formula	case	theory	remark	Cl 2p3/2 BE shift from the 5-atom average of Cl bonded to Ta in gas-phase TaCl<sub>5</sub> [eV]
non-crystalline HfO<sub>2</sub> carrying 6.7 OH per nm² of surface	Cl atom (bonded to Ta; accepting an H bond from O; one of 3 alike) of intact adsorbed TaCl5, adsorption density 0.84 nm⁻²	PBEsol ΔSCF on r2SCAN+rVV10 geometries	not checked against measurements; one small patch, and a learned potential made the glass; a bond of the surface opens	-2.97